First-principles data

## isolated neutral Pb–Bi diatomic system, lowest electronic state found, relative to the separate atoms
scalar-relativistic LDA results
remark: not checked against measurements
interaction energy (0.45 Å apart): 8661.7 eV
interaction energy (0.5 Å apart): 6095.4 eV
interaction energy (0.6 Å apart): 3286.7 eV
interaction energy (0.7 Å apart): 1904.1 eV
interaction energy (0.8 Å apart): 1144.8 eV
interaction energy (0.9 Å apart): 710.5 eV

## isolated neutral Re–Pb diatomic system, lowest electronic state found, relative to the separate atoms
scalar-relativistic CCSD(T) results
remark: not checked against measurements
interaction energy (0.45 Å apart): 8067.3 eV
interaction energy (1 Å apart): 359.2 eV
interaction energy (1.1 Å apart): 231.2 eV

## isolated neutral Kr–Pb diatomic system, lowest electronic state found, relative to the separate atoms
scalar-relativistic CCSD(T) results
remark: not checked against measurements
interaction energy (0.5 Å apart): 3504.5 eV
interaction energy (0.6 Å apart): 1908.3 eV
interaction energy (0.7 Å apart): 1123.9 eV
interaction energy (0.8 Å apart): 687.2 eV
interaction energy (0.9 Å apart): 427.2 eV
interaction energy (1 Å apart): 271.8 eV

## isolated neutral Rb–Cs diatomic system, lowest electronic state found, relative to the separate atoms
scalar-relativistic ωB97M-V results
remark: not checked against measurements
interaction energy (0.35 Å apart): 7989.3 eV
interaction energy (0.4 Å apart): 5479.2 eV
interaction energy (0.45 Å apart): 3904.0 eV
interaction energy (0.5 Å apart): 2891.8 eV
interaction energy (0.6 Å apart): 1691.9 eV
interaction energy (0.7 Å apart): 1010.9 eV